formula & space group & theory & C44 [GPa] & Poisson's ratio νH in the Hill approximation & longitudinal wave velocity of the polycrystalline aggregate [km/s] & isotropic aggregate VS [km/s] & Debye temperature from elastic constants [K] \\
\hline
ZnAuSrBa & No. 160 & SevenNet-l3i5 (machine-learned potential) & 0.95 & 0.321 & 1.938 & 0.995 & 98.02 \\